Crystal & Case & Functional & Remark & Adsorption energy (negative values indicate binding) [eV] \\
\hline
SiH$_{4}$ adsorbate on the silicon-terminated (110) face of Mo$_{3}$Si already covered by 8.9 additional silicon atoms per square nanometer & slab area 1.35 × 10⁻¹⁴ cm² per cell & rev-vdW-DF2 & this method missed its lab check on clean surfaces & -0.28 \\